* CrZrCN (R3m): GGA-PBE (remark: not the ground state) density of states within about 0.2 eV of the Fermi level 0.533 states/eV per atom, mean Fermi velocity 3.181 10⁵ m/s, spin polarisation near the Fermi level 50.82 %, largest spin moment on one atom 2.132 μB
* NbSnS₃Se (P3m1): r2SCAN+rVV10 density of states within about 0.2 eV of the Fermi level 0.536 states/eV per atom
* Ru₃SiGe₄ (P3m1), -2.25% biaxial strain in the (0001) plane: GGA-PBEsol density of states within about 0.2 eV of the Fermi level 0.706 states/eV per atom, energy relative to the unstrained cell 8.493 meV/atom, mean in-plane stress, positive in tension -3.320 GPa
* VMoN₂ (P6̄m2), -0.5% biaxial strain in the (0001) plane: GGA-PBEsol density of states within about 0.2 eV of the Fermi level 0.505 states/eV per atom, energy relative to the unstrained cell 1.042 meV/atom, mean in-plane stress, positive in tension -3.543 GPa